Computed values

DFT (r2SCAN) run on Er₂CuGe₆ (#38) finished: interband contribution to ε2 at 0.5 eV = 81, interband contribution to ε2 at 0.75 eV = 76, interband contribution to ε2 at 1 eV = 53, interband contribution to ε2 at 1.25 eV = 35, interband contribution to ε2 at 1.5 eV = 31, interband contribution to ε2 at 2 eV = 24
DFT (r2SCAN) run on Sr₃Pt₂ (#148) finished: interband contribution to ε2 at 3 eV = 7.3, interband contribution to ε2 at 5 eV = 4.6
r2SCAN+rVV10 run on La3SbTe2 (P-3m1) finished: interband contribution to ε2 at 0.5 eV = 3.5, interband contribution to ε2 at 0.75 eV = 1.2, interband contribution to ε2 at 1 eV = 0.82, interband contribution to ε2 at 1.25 eV = 1.2, interband contribution to ε2 at 1.5 eV = 2.0, interband contribution to ε2 at 2 eV = 4.8
DFT (r2SCAN) run on HfTi₂Ni₉ (#123) finished: interband contribution to ε2 at 0.5 eV = 5.9, interband contribution to ε2 at 0.75 eV = 6.9, interband contribution to ε2 at 1 eV = 19, interband contribution to ε2 at 1.25 eV = 38, interband contribution to ε2 at 1.5 eV = 48, interband contribution to ε2 at 2 eV = 52
DFT (r2SCAN) run on Sr₂Zn₃Ga₂ (#12) finished: interband contribution to ε2 at 3 eV = 10, interband contribution to ε2 at 5 eV = 5.1
DFT (r2SCAN) run on Mg₃Pt₄Ga₄ (#71) finished: interband contribution to ε2 at 3 eV = 8.4, interband contribution to ε2 at 5 eV = 7.0
DFT (r2SCAN) run on BaNiGa (#198) finished: interband contribution to ε2 at 0.5 eV = 32, interband contribution to ε2 at 0.75 eV = 17, interband contribution to ε2 at 1 eV = 12, interband contribution to ε2 at 1.25 eV = 18, interband contribution to ε2 at 1.5 eV = 22, interband contribution to ε2 at 2 eV = 19
r2SCAN+rVV10 run on Sc3CF3 (R-3) finished: interband contribution to ε2 at 3 eV = 3.9, interband contribution to ε2 at 5 eV = 4.4